Within r2SCAN+rVV10, C10H19Cl2N5O2 in P-1 is found to have a number of 2p electrons per carbon atom in filled states of 2.7, a mean energy of the filled carbon 2p states measured from the valence band edge of -5.11 eV, a number of 1s electrons per hydrogen atom in filled states of 0.6, a mean energy of the filled hydrogen 1s states measured from the valence band edge of -5.87 eV, a number of 2p electrons per oxygen atom in filled states of 4.7 and a mean energy of the filled oxygen 2p states measured from the valence band edge of -2.66 eV.
Within r2SCAN + spin-orbit coupling, Tl5IF4 in C2/m is found to have a valence-band spin splitting Δv of 0.00 meV, a spin-splitting parameter α of the valence band of 0.00 eV Å, a conduction-band spin splitting Δc of 0.00 meV and a linear spin-splitting coefficient of the conduction band of 0.00 eV Å.